Computed values

compound & space group & system & method & remark & formation energy E$_{f}$ [eV] \\
\hline
YPt$_{5}$As & P4/mmm & neutral antisite Pt on the As sublattice, 28-atom supercell, referenced to the pure elements & r2SCAN & - & 1.76 \\
SnSi$_{13}$ & I-4m2 & neutral H in an interstitial position, 28-atom host supercell, Sn-rich regime & r2SCAN & - & 1.54 \\
Ga$_{2}$Al$_{2}$P$_{3}$As & P1 & neutral antisite P on the As sublattice (next to 2 Al and 2 Ga), 32-atom supercell, referenced to the pure elements & PBEsol+D3(BJ) & doubtful: it includes the strain energy of another functional's geometry & -0.23 \\
Cu7Zn & Fm-3m & neutral Cu-on-Zn antisite, 32-atom cell, Cu-rich & r²SCAN+D3(BJ) & - & -0.06 \\
Ca2AgCu3Sn4 & P-4m2 & neutral Ca vacancy, 30-atom cell, from the pure elements & HSE06 & doubtful: it includes the strain energy of another functional's geometry & 3.23 \\
Cu$_{6}$MnWSe$_{8}$ & P-4m2 & neutral Se self-interstitial, 32-atom supercell, referenced to the pure elements & PBEsol & - & 1.25 \\
Sn2Ge2Si3 & Cm & neutral Si vacancy (site 6 of 6), 42-atom cell, from the pure elements & HSE06 & doubtful: it includes the strain energy of another functional's geometry & 2.18 \\
Pd15CuIn4 & P4/mmm & neutral Pd vacancy (site 3 of 6), 40-atom cell, from the pure elements & PET-MAD-S 1.6 (machine-learned potential) & - & 1.20 \\
HfZrTa2Se8 & - & neutral Se vacancy (next to 1 Ta and 2 Zr) in a sheet, 36-atom cell, from the pure elements & r2SCAN & - & 2.56 \\
YPd$_{4}$Zn$_{8}$ & C2/m & neutral Zn monovacancy (site 1 of 4), 26-atom supercell, referenced to the pure elements & PBEsol & - & 1.08 \\
AgIn5S4Se4 & P-42m & neutral S-on-Se antisite, 28-atom cell, from the pure elements & PET-OMat-S (machine-learned potential) & - & -0.02 \\
In2GaP3 & R3 & neutral P-on-Ga antisite (site 2 of 2), 24-atom cell, from the pure elements & PBEsol & - & 2.51 \\
Sc$_{3}$Pd$_{2}$Zn$_{7}$ & C2/m & neutral Sc monovacancy (15-fold site), 36-atom supercell, referenced to the pure elements & r2SCAN & - & 1.62 \\
Ti3Ir2Pd & P4/mmm & neutral Ir vacancy, 24-atom cell, from the pure elements & PBEsol & - & 2.71 \\
CoNi3Si4 & R3 & neutral Ni-on-Si antisite (next to 2 Co, 5 Ni and 6 Si), 32-atom cell, from the pure elements & HSE06 & doubtful: it includes the strain energy of another functional's geometry & -0.55 \\
Sr$_{5}$Ge$_{2}$Sb & Fmmm & neutral Sr monovacancy (9-fold site), 32-atom supercell, referenced to the pure elements & r2SCAN & - & 1.70 \\
KCa$_{2}$O$_{6}$I & R3 & neutral antisite Ca on the I sublattice, 40-atom supercell, referenced to the pure elements & PET-OMat-S (machine-learned potential) & - & 2.64 \\
LaAg$_{5}$ & F-43m & neutral N in an interstitial position, 24-atom host supercell, La-rich regime & PBEsol & - & 1.21 \\
LiBa$_{2}$PtO$_{6}$ & Fm-3m & neutral Li monovacancy, 40-atom supercell, referenced to the pure elements & r2SCAN & - & 5.09 \\
tetragonal silver cadmium iodide & I-42m & neutral I monovacancy, 35-atom supercell, referenced to the pure elements & r2SCAN & - & 3.05 \\
ZrTi$_{4}$NbN$_{6}$ & P3m1 & neutral antisite Zr on the Nb sublattice, 48-atom supercell, referenced to the pure elements & PBEsol & doubtful: the cells may differ in a second way, such as a distortion that only some of them made, so their differences needn't come from the stated change & -1.23 \\
TiRh$_{5}$Zn$_{2}$ & I4/mmm & neutral antisite Ti on the Zn sublattice, 32-atom supercell, referenced to the pure elements & HSE06 & doubtful: it includes the strain energy of another functional's geometry & -1.28 \\
ScRu$_{2}$Ga$_{2}$ & P4/mbm & neutral antisite Sc on the Ru sublattice, 30-atom supercell, referenced to the pure elements & PBEsol & doubtful: the cell's symmetry or starting geometry may have kept it from a lower structure & 0.54 \\
Ba$_{2}$BiNbO$_{6}$ & I4/m & neutral O monovacancy (4-fold site), 40-atom supercell, referenced to the pure elements & r2SCAN & - & 4.16 \\
Ga$_{6}$PAs$_{5}$ & P-4m2 & neutral Ga monovacancy (site 1 of 3), 24-atom supercell, referenced to the pure elements & r2SCAN & - & 3.80 \\
Pb$_{3}$Se$_{2}$Te & P2/m & neutral Se monovacancy (site 3 of 3), 24-atom supercell, referenced to the pure elements & MS2 & doubtful: it includes the strain energy of another functional's geometry & 2.39 \\
Ba$_{2}$SrPd$_{4}$Sn$_{3}$ & P-4m2 & neutral antisite Pd on the Sn sublattice (4-fold site), 30-atom supercell, referenced to the pure elements & HSE06 & doubtful: it includes the strain energy of another functional's geometry & 0.56 \\
MgZr$_{2}$Ti & P4/mmm & neutral Ti self-interstitial, 36-atom supercell, referenced to the pure elements & r2SCAN & - & 2.07 \\
In$_{2}$Ga$_{2}$STe$_{5}$ & Cm & neutral Ga self-interstitial, 30-atom supercell, referenced to the pure elements & r²SCAN+SOC & doubtful: it includes the strain energy of another functional's geometry & 1.14 \\
Cs$_{2}$IrOCl$_{5}$ & Cmcm & neutral Ir monovacancy, 36-atom supercell, referenced to the pure elements & PET-OMat-S (machine-learned potential) & - & 4.42 \\
Zr$_{2}$RuGa$_{3}$ & P6$_{3}$/mmc & neutral Zr monovacancy, 36-atom supercell, referenced to the pure elements & r²SCAN+SOC & doubtful: it includes the strain energy of another functional's geometry & 2.08 \\
In$_{5}$GaP$_{2}$As$_{4}$ & P3m1 & neutral In monovacancy (site 5 of 5), 48-atom supercell, referenced to the pure elements & PET-OMat-S (machine-learned potential) & - & 2.79 \\